K2InH5 (P4/mmm) was studied in hybrid DFT (HSE06) (remark: doubtful: it includes the strain energy of another functional's geometry), where its ΔH$_{f}$ equals -0.06 eV atom⁻¹.

Within hybrid DFT (HSE06), AlW$_{2}$ (No. 164) (remark: without LO-TO splitting) is found to have a maximum zone-center phonon frequency (no LO-TO splitting) of 312 cm^-1.

Nb$_{2}$TaZrN$_{4}$ (No. 156) was studied in DFT (r2SCAN), where its calculated band-gap energy equals 0.00 eV.

GeSi$_{2}$ (No. 119) (biaxially strained by -2% in the (001) plane) was studied in hybrid DFT (HSE06), where its calculated band-gap energy equals 0.89 eV.